First-principles data

| Formula | Space group | Case | Functional | Result |
|---|---|---|---|---|
| ruarsite (RuAsS) | P21/c | - | r²SCAN+rVV10 | total magnetic moment per atom 0.00 μ_B/atom |
| TiGeSb | P4/nmm | - | r2SCAN | computed band gap Eg 0.00 eV |
| ordered Ge0.125Si0.875 | P-43m | - | HSE06 | computed band gap Eg 0.96 eV |
| Mn5Ga2Si | I4/mmm | - | r2SCAN | enthalpy of formation -0.21 eV/atom |
| Y2GaGe2(011) | Immm | - | r2SCAN | specific surface energy 0.97 J/m^2 |
| tetragonal BaTiO3 | P4mm | Zn on Ti's site | r²SCAN, against HSE06's band edges | ionization energy of the deepest defect level, measured from the nearer band edge 0.40 eV |
| K2Te2O5 | C2/c | - | HSE06 | computed band gap Eg 3.59 eV |
| BiInTe(100) | P21/m | - | r2SCAN | valence band maximum below the vacuum level 5.06 eV |
| V4MoMn | P4/mmm | (101) surface | r2SCAN | specific surface energy 2.69 J/m^2 |
| SbTe2 | P-3m1 | - | r²SCAN+rVV10 | total magnetic moment per atom 0.00 μ_B/atom |
| Ni3Ir | I4/mmm | - | r2SCAN | average volume per atom 11.6 Å³/atom |
| MgPt6Al8(10-10) | R-3 | - | r2SCAN | specific surface energy 1.51 J/m^2 |